D019 MoCo3, Re_Mo defect, 1 in 6 by PBEsol → lattice constant a 5.035 Å, lattice constant c 4.028 Å, mean distance from the doped site to its 12 nearest neighbours 2.501 Å, change in volume per atom -0.232 %
Y3C (Immm, No. 71), Ca_Y defect (site 1 of 2), 1 in 27 by r2SCAN → lattice constant a 3.610 Å, lattice constant b 5.043 Å, lattice constant c 11.41 Å, mean distance from the doped site to its 2 nearest neighbours 2.638 Å, change in volume per atom 0.387 %
La6Al7 (R-3m), (10-11) surface, 14.9 Å film by r2SCAN+rVV10 → density of states within about 0.2 eV of the Fermi level 0.796 states/eV per atom
Ga6N2PAs3 (P1, No. 1) by HSE06 → density of states within about 0.4 eV of the Fermi level 0.030 states/eV per atom
RbAg3Te2 (C2/m), (110) surface, 4.3 Å film by r2SCAN → electron affinity 2.28 eV
Ti2Ni3PdSi2Ge2 (C2) by r2SCAN → density 6.909 g/cm³, mean distance to the nearest neighbour 2.362 Å, lattice constant a 5.223 Å, lattice constant b 10.22 Å, lattice constant c 5.219 Å, β of the conventional cell 91.20 °
Lu2PbCl2 (R-3m, No. 166) by vdW-DF-cx → density of states within about 0.2 eV of the Fermi level 0.198 states/eV per atom
Ag2BiSbSe4 (Imma), (110) surface, 14.3 Å film by HSE06 → mean distance to the nearest neighbour 2.735 Å, distance between the film's outermost nuclei 11.72 Å, shortest distance between two atoms 2.602 Å
MgZn5O6 (C2/m, No. 12) by HSE06 → lattice constant a 13.13 Å, lattice constant b 3.017 Å, lattice constant c 6.028 Å, density 6.389 g/cm³, mean distance to the nearest neighbour 2.123 Å, β of the conventional cell 103.3 °
TiVO4 (Pmma, No. 51), (1 0 0) surface plane, 7.6 Å film by r2SCAN+rVV10 (remark: doubtful: it includes the strain energy of another functional's geometry) → surface energy 0.84 J/m2
CoCu4, film with its surfaces parallel to the (0001) planes, about 10 Å thick ({111} on the underlying cubic axes), with Ag for the outermost Cu by PBEsol → mean distance to the nearest neighbour 2.495 Å, height between the outermost atoms 8.789 Å, distance from a replaced site to the nearest atom of the rest of the film 2.760 Å
Ti4NiAl7 (Immm), (001) surface, 6.0 Å film by EAM (force field) → surface energy 1.19 J/m2
HfTaS2Se2 (C2/m, No. 12), P_S defect, 1 in 12 by rVV10 → density of states within about 0.4 eV of the Fermi level 0.374 states/eV per atom
NiMo3Al2B4 (Cm, No. 8) by SevenNet-l3i5 (machine-learned potential) → formation energy -0.44 eV/atom
CaTiIr2Ge (I-4m2), (100) surface, 4.0 Å film by r2SCAN+D3(BJ)+SOC → calculated band gap 0.00 eV
SrZrPt2 (P4/mmm, No. 123), (1 1 0) surface plane, 9.6 Å film by PBEsol → work function 3.05 eV
Sc2Fe3Si (P63/mmc, No. 194), (10-10) surface plane, 12.7 Å film by PBEsol → work function 3.55 eV
ordered Rb0.5Li0.5Br (Immm, No. 71), (1 0 0) surface plane, 10.7 Å film by HSE06 → electron affinity 1.65 eV
Sr2CaAu (Pnma), (110) surface, 9.4 Å film by N12-SX (remark: doubtful: it includes the strain energy of another functional's geometry) → surface energy 0.56 J/m2
RbCoBiCl6 (P312, No. 149), (11-20) surface plane, 6.7 Å film by HISS → electron affinity 3.20 eV
Zr3S2Te3Se (P1, No. 1) by rev-vdW-DF2 → formation energy -1.23 eV/atom
Ba4O3 (P-43m), Cs substituting for Ba, 1 in 16 by LDA (remark: doubtful: the moment doesn't fit the electron count, so bands are partly filled on this k-mesh) → net spin moment of the cell 0.777 μB, largest spin moment on one atom 0.103 μB
Ca2ZrSnP4 (P2/m, No. 10) by HSE06 (remark: doubtful: it includes the strain energy of another functional's geometry) → formation energy -0.90 eV/atom
MgZrPd2 (Fm-3m, No. 225), (1 1 0) surface plane, 4.6 Å film by mBEEF → calculated band gap 0.00 eV